## Na6HfF12 (P-1)
r2SCAN results
mean Bader basin volume (Na): 8.3 Å³
mean Bader basin volume (Hf): 9.8 Å³
mean Bader basin volume (F): 16.8 Å³

## HfTiRu (Imma)
r2SCAN results
mean Bader basin volume (Hf): 16.0 Å³
mean Bader basin volume (Ti): 12.2 Å³
mean Bader basin volume (Ru): 23.1 Å³

## PbGd2Si2S8 (Cc)
r2SCAN results
mean Bader basin volume (Pb): 25.3 Å³
mean Bader basin volume (Gd): 17.2 Å³
mean Bader basin volume (Si): 5.3 Å³
mean Bader basin volume (S): 29.0 Å³

## monoclinic Ga2S3 (Cc)
r2SCAN results
mean Bader basin volume (Ga): 12.5 Å³
mean Bader basin volume (S): 28.3 Å³